Simulation summary

With HSE06 on r2SCAN geometries, we obtain for an O atom (neighbours Ga at 1.93 Å (which has 4 O), In at 2.02 Å (5 O), In at 2.09 Å (5 O); 2.4 Å from the defect) at an O vacancy holding two H (charge 0; as two H on metals; the missing O was bonded to 2 In, 1 Ga and 1 Zn; nearest metals Ga at 2.2 Å, Zn at 2.2 Å, In at 2.2 Å, In at 2.3 Å and In at 3.6 Å) in a-InGaZnO (In:Ga:Zn = 10:1:1) (remark: such values missed their lab check; a learned potential made the glass) a ¹⁷O QCC (C_Q) of 6.52 MHz and an electric field gradient asymmetry parameter of 0.28.
With HSE06 on r2SCAN geometries, we obtain for an O atom (bonded to 1 In, 1 Ga and 1 Zn at 1.87 to 2.16 Å) in a-InGaZnO4 at a low density of 4.75 g/cm³ (quenched sample no. 1, free of defects) (remark: such values missed their lab check; a learned potential made the glass) a ¹⁷O QCC (C_Q) of -4.54 MHz.
With r2SCAN with semicore states, we obtain for an O atom (bonded to 3 In at 2.09 to 2.15 Å) (the lower in coupling of 2 such) in a-InGaZnO (In:Ga:Zn = 4:2:3) (quenched sample no. 3, free of defects) (remark: such values missed their lab check; a learned potential made the glass) a ¹⁷O QCC (C_Q) of 5.39 MHz.
Calculations on an O atom (bonded to 2 In and 1 Ga; 2.99 Å from the defect) at an O vacancy (charge 0; the missing O was bonded to 4 In; nearest metals In at 1.7 Å, In at 1.9 Å, In at 2.4 Å, In at 2.7 Å and In at 3.5 Å) in a-InGaZnO (In:Ga:Zn = 4:1:1) with r²SCAN (remark: such values missed their lab check; a learned potential made the glass) yield a ¹⁷O QCC (C_Q) of 4.60 MHz and an electric field gradient asymmetry parameter of 0.49.
With HSE06 on r2SCAN geometries, we obtain for an O atom (bonded to 2 In and 2 Zn; 3.77 Å from the defect) at interstitial H (charge -1; as a hydroxyl; nearest metals Zn at 2.3 Å, Zn at 2.3 Å, Zn at 2.5 Å, In at 2.6 Å and Ga at 2.7 Å) in a-InGaZnO (In:Ga:Zn = 5:1:6) (remark: such values missed their lab check; a learned potential made the glass; it may ionize in a larger cell; metals trap two of the electrons, and in HSE06 such forms are almost never as stable as charge +1; includes a lasting rearrangement of the glass; the sign means little, as η is near 1) a ¹⁷O QCC (C_Q) of -0.97 MHz.
Calculations on an O atom (bonded to 2 In and 1 Ga at 1.86 to 2.11 Å) in non-crystalline In-Ga oxide of metal composition In:Ga = 1:1 (quenched sample no. 3, free of defects) with r²SCAN (remark: such values missed their lab check; a learned potential made the glass) yield a ¹⁷O QCC (C_Q) of 5.60 MHz and an electric field gradient asymmetry parameter of 0.38.
Calculations on an O atom (bonded to 4 In at 2.15 to 2.37 Å) in amorphous In2O3 (defect-free, quenched sample 2) with LAK on r2SCAN geometries (remark: such values missed their lab check; a learned potential made the glass) yield a ¹⁷O QCC (C_Q) of -1.22 MHz.
Calculations on an O atom (bonded to 3 In and 1 Zn at 1.98 to 2.28 Å) in non-crystalline In-Zn oxide of metal composition In:Zn = 1:1 (quenched sample no. 1, free of defects) with LAK on r2SCAN geometries (remark: such values missed their lab check; a learned potential made the glass) yield a ¹⁷O QCC (C_Q) of 1.60 MHz.
Calculations on an O atom (bonded to 3 In and 1 Ga at 1.91 to 2.40 Å) in amorphous In-Ga-Zn oxide (In:Ga:Zn = 2:1:1) (defect-free, quenched sample 1) with LAK on r2SCAN geometries (remark: such values missed their lab check; a learned potential made the glass) yield a ¹⁷O QCC (C_Q) of 2.78 MHz.
With HSE06 on r2SCAN geometries, we obtain for an O atom (bonded to 1 Ga and 3 Zn; 3.15 Å from the defect) at an O vacancy holding one H (charge +1; as H on metal; the missing O was bonded to 2 Ga and 2 Zn; nearest metals Ga at 1.7 Å, Zn at 2.5 Å, Zn at 2.7 Å, Zn at 3.4 Å and Ga at 3.6 Å) in non-crystalline Ga-Zn oxide of metal composition Ga:Zn = 1:2 (remark: such values missed their lab check; a learned potential made the glass; includes a lasting rearrangement of the glass) a ¹⁷O QCC (C_Q) of 2.53 MHz.
With LAK on r2SCAN geometries, we obtain for an O atom (bonded to 1 In, 2 Ga and 1 Zn at 1.83 to 2.43 Å) in a-InGaZnO (In:Ga:Zn = 1:3:2) (quenched sample no. 4, free of defects) (remark: such values missed their lab check; a learned potential made the glass) a ¹⁷O QCC (C_Q) of -2.82 MHz.
With LAK on r2SCAN geometries, we obtain for an O atom (bonded to 3 Ga; 3.38 Å from the defect) at an O vacancy holding one H (charge +1; as H on metal; the missing O was bonded to 1 In and 3 Ga; nearest metals Ga at 2.1 Å, Ga at 2.1 Å, In at 2.2 Å, Ga at 2.4 Å and Ga at 3.2 Å) in non-crystalline In-Ga oxide of metal composition In:Ga = 1:2 (remark: such values missed their lab check; a learned potential made the glass) a ¹⁷O QCC (C_Q) of 3.62 MHz.
Calculations on an O atom (bonded to 2 Ga and 2 Zn; 2.79 Å from the defect) at an O vacancy holding one H (charge -1; as H on metal; the missing O was bonded to 3 Ga; nearest metals Ga at 1.8 Å, Ga at 1.9 Å, Ga at 2.3 Å, Zn at 3.1 Å and Zn at 3.2 Å) in non-crystalline Ga-Zn oxide of metal composition Ga:Zn = 1:1 with LAK on r2SCAN geometries (remark: such values missed their lab check; a learned potential made the glass; metals trap two of the electrons, and in HSE06 such forms are almost never as stable as charge +1) yield a ¹⁷O QCC (C_Q) of -2.35 MHz.
With LAK on r2SCAN geometries, we obtain for an O atom (bonded to 2 Ga and 1 Zn; 2.97 Å from the defect) at an O vacancy holding one H (charge +1; as H on metal; the missing O was bonded to 1 Ga and 2 Zn; nearest metals Ga at 1.9 Å, Zn at 2.0 Å, Zn at 2.6 Å, Zn at 2.8 Å and Zn at 2.9 Å) in non-crystalline Ga-Zn oxide of metal composition Ga:Zn = 1:5 (remark: such values missed their lab check; a learned potential made the glass; includes a lasting rearrangement of the glass) a ¹⁷O QCC (C_Q) of 4.55 MHz.
With LAK on r2SCAN geometries, we obtain for an O atom (bonded to 2 In and 1 Ga; 3.45 Å from the defect) at an O vacancy holding one H (charge +1; as H on metal; the missing O was bonded to 1 In and 2 Ga; nearest metals Ga at 1.8 Å, In at 1.9 Å, Ga at 2.2 Å, Ga at 3.6 Å and Ga at 3.7 Å) in amorphous In-Ga-Zn oxide (In:Ga:Zn = 1:2:1) (remark: such values missed their lab check; a learned potential made the glass; includes a lasting rearrangement of the glass) a ¹⁷O QCC (C_Q) of 4.65 MHz.
Calculations on an O atom (bonded to 4 In; 3.36 Å from the defect) at an O vacancy (charge +2; the missing O was bonded to 3 In; nearest metals In at 2.2 Å, In at 2.4 Å, In at 2.6 Å, In at 3.2 Å and Zn at 3.3 Å) in non-crystalline In-Zn oxide of metal composition In:Zn = 2:1 with HSE06 on r2SCAN geometries (remark: such values missed their lab check; a learned potential made the glass) yield a ¹⁷O QCC (C_Q) of 1.03 MHz.
Calculations on an O atom (bonded to 1 In and 2 Zn at 1.93 to 2.07 Å) in non-crystalline In-Zn oxide of metal composition In:Zn = 5:1 (quenched sample no. 2, free of defects) with r²SCAN (remark: such values missed their lab check; a learned potential made the glass) yield a ¹⁷O QCC (C_Q) of 3.48 MHz and an electric field gradient asymmetry parameter of 0.80.
With r2SCAN with semicore states, we obtain for an O atom (bonded to 3 Ga at 1.86 to 1.89 Å) in a-InGaZnO (In:Ga:Zn = 2:2:1) (quenched sample no. 4, free of defects) (remark: such values missed their lab check; a learned potential made the glass) a ¹⁷O QCC (C_Q) of 4.12 MHz.